First-principles data

Compound & Symmetry & Theory & Rb 4p electron count per atom (filled states) & Rubidium 4p band centre (filled states only, valence band top at zero) [eV] & Tl 6s electron count per atom (filled states) & Thallium 6s band centre (filled states only, valence band top at zero) [eV] & Tl 6p electron count per atom (filled states) & Sn 5s electron count per atom (filled states) \\
\hline
Rb2Tl2SnCl6 & C2/m & r2SCAN+rVV10 & 6.0 & -9.97 & 1.9 & -3.84 & 0.7 & 1.9 \\